DFT results

orthorhombic ordered Mg<sub>0.25</sub>Cd<sub>0.75</sub>O (space group Cmmm, orthorhombic) by r2SCAN meta-GGA => ω<sub>LO</sub>,max 533 cm⁻¹
IrAsSe (space group Pca21), at 600 K by r2SCAN meta-GGA => cutoff frequency for 50% of the phonon heat transport in 100 nm grains 87 cm⁻¹, cutoff frequency for 90% of the phonon heat transport in 100 nm grains 172 cm⁻¹
orthorhombic CCsN<sub>7</sub> (space group P2<sub>1</sub>2<sub>1</sub>2<sub>1</sub>, orthorhombic) by r2SCAN meta-GGA => centre of the most intense infrared absorption band 2232 cm⁻¹, infrared intensity I<sub>IR</sub> of the strongest IR-active phonon 512 km/mol, total IR intensity 1732 km/mol, ω<sub>LO</sub>,max 2254 cm⁻¹
orthorhombic Bi<sub>3</sub>InS<sub>6</sub> (space group Cmc2<sub>1</sub>, orthorhombic) by r2SCAN+rVV10 => hull distance 61 meV atom⁻¹, crystal binding energy relative to isolated atoms 3.35 eV atom⁻¹, density 6.16 g/cm^3, formation energy with SOC -0.374 eV atom⁻¹
cubic AlN (space group F-43m, cubic), p-type carriers by HSE06 + spin-orbit coupling => Seebeck coefficient α for a doping density of 1e+18/cm³ at 900 K 859 μV/K, Seebeck coefficient α for a doping density of 1e+19/cm³ at 900 K 661 μV/K, Seebeck coefficient α for a doping density of 1e+20/cm³ at 900 K 463 μV/K, Seebeck coefficient α for a doping density of 1e+21/cm³ at 900 K 267 μV/K
CoSbAsO6 (space group P-31c), at 600 K by r2SCAN+U => median phonon MFP for thermal transport 21 nm, median speed of heat-carrying phonons 3.4 km s⁻¹, median τ of heat-carrying phonons 5.5 ps
monoclinic AlCu<sub>2</sub>InS<sub>2</sub>Se<sub>2</sub> (space group C2, monoclinic) by r2SCAN meta-GGA => k²_max (thickness-shear mode) 0.8 %, maximum effective transverse piezoelectric stress constant of a clamped thin film 0.20 C/m2, largest energy harvesting figure of merit e<sub>31</sub>,f²/ε 0.43 GPa
monoclinic H<sub>2</sub>O<sub>4</sub>PTl (space group P2<sub>1</sub>/c, monoclinic), p-type carriers by HSE06 + spin-orbit coupling => Seebeck coefficient α for a doping density of 1e+18/cm³ at 900 K 777 μV/K, Seebeck coefficient α for a doping density of 1e+19/cm³ at 900 K 579 μV/K, Seebeck coefficient α for a doping density of 1e+20/cm³ at 900 K 381 μV/K, Seebeck coefficient α for a doping density of 1e+21/cm³ at 900 K 191 μV/K
SrGeO3 (space group P212121) by r2SCAN meta-GGA (remark: signs depend on the cell's orientation) => optical-phonon contribution to the Pockels tensor element r<sub>63</sub> 0.47 pm/V, optical-phonon contribution to the Pockels tensor element r<sub>52</sub> 0.37 pm/V, optical-phonon contribution to the Pockels tensor element r<sub>41</sub> 0.30 pm/V
CaBe2Ge2-type NdNi₂As₂ by r2SCAN meta-GGA => minimum Ni–As interatomic distance 2.37 Å, minimum Nd–Ni interatomic distance 3.13 Å
monoclinic InO<sub>2</sub>W (space group C2/m, monoclinic) by r2SCAN+U => rms displacement of O along the a axis at 298 K 0.097 Å, u<sub>rms</sub>(O) along b at 298 K 0.089 Å, rms vibrational amplitude of oxygen in the c direction at 298 K 0.081 Å
Gd2NBr3 (space group P-1) by r2SCAN+rVV10 => phonon free energy at 50 K 31 meV atom⁻¹, phonon free energy at 100 K 26 meV atom⁻¹, phonon free energy at 200 K 2 meV atom⁻¹, phonon free energy at 298 K -32 meV atom⁻¹, phonon free energy at 600 K -180 meV atom⁻¹, phonon free energy at 1000 K -433 meV atom⁻¹
hexagonal Al<sub>10</sub>Mn<sub>3</sub> (space group P6<sub>3</sub>/mmc, hexagonal) by r2SCAN meta-GGA => rms vibrational amplitude of manganese in the c direction at 298 K 0.063 Å, Mn RMS displacement ⊥ c at 298 K 0.064 Å, rms vibrational amplitude of aluminum in the c direction at 298 K 0.087 Å, Al RMS displacement ⊥ c at 298 K 0.078 Å
monoclinic FNpO<sub>4</sub>P (space group P2<sub>1</sub>/c, monoclinic) by HSE06 hybrid DFT => electronic part of the relative permittivity (ε<sub>el</sub>) 3.22, index of refraction 1.80, birefringence magnitude 0.083, below-gap reflectance 0.081, electronic polarizability 9.67 Å³ per formula unit
BSeF (space group P3m1), at 600 K by r2SCAN+rVV10 => median phonon MFP for thermal transport 35 nm, median speed of heat-carrying phonons 4.0 km s⁻¹, median τ of heat-carrying phonons 8.8 ps
monoclinic I<sub>2</sub>Sn (space group C2/m, monoclinic) by r2SCAN+rVV10 => average phonon frequency of the Sn atoms 70 cm⁻¹, average phonon frequency of the I atoms 70 cm⁻¹
BiAsS3 (space group Pnma) by HSE06 + spin-orbit coupling => undoped Seebeck coefficient at 900 K -393 μV/K
Ti4C3N (space group R-3m) by r2SCAN meta-GGA => relative change in cell parameter a (%) for a relative volume change of 1% 0.33, Δc/c (%) per 1% ΔV/V 0.33
Zr5Al2C3 (space group R-3m) by r2SCAN meta-GGA => EPC constant λ 0.35, percentage of the electron-phonon coupling constant λ from the three lowest branches 48 %, T<sub>c</sub> 0.00 K, superconducting critical temperature T<sub>c</sub> (anisotropic calculation) 0.65 K, electronic specific heat coefficient γ including electron-phonon enhancement 8.5 mJ/(K² mol of formula units), N_↑(E<sub>F</sub>) + N_↓(E<sub>F</sub>) 0.27 per eV per atom
Tl3AsS3 (space group R3m) by r2SCAN and r2SCAN+rVV10 => electronic part of the relative permittivity (ε<sub>el</sub>) 8.96, ionic dielectric constant 13.4, index of refraction 2.99, birefringence magnitude 0.206, below-gap reflectance 0.249, electronic polarizability 32.0 Å³ per formula unit
orthorhombic AlAuSe<sub>2</sub> (space group Ibam, orthorhombic), at 600 K by r2SCAN+rVV10 => κ<sub>L</sub> along a in a single 100 nm grain 1.3 W/m-K, intragrain lattice thermal conductivity along b for a grain size of 100 nm 0.41 W/m-K, intragrain lattice thermal conductivity along c for a grain size of 100 nm 2.4 W/m-K
monoclinic AgGaTe<sub>3</sub>Zn (space group Cm, monoclinic) by r2SCAN+rVV10 and r2SCAN => elastic tensor component C<sub>46</sub> -5.6 GPa
Cs2Mo3O10 (space group C2/c) by r2SCAN meta-GGA => rms displacement of O along the a axis at 298 K 0.174 Å, u<sub>rms</sub>(O) along b at 298 K 0.212 Å, rms vibrational amplitude of oxygen in the c direction at 298 K 0.169 Å
ScIrGe (space group Pnma) by HSE06 + spin-orbit coupling => S (undoped, τ ∝ 1/DOS, 300 K) 41 μV/K, S (undoped, τ ∝ 1/DOS, 600 K) 39 μV/K, S (undoped, τ ∝ 1/DOS, 900 K) 37 μV/K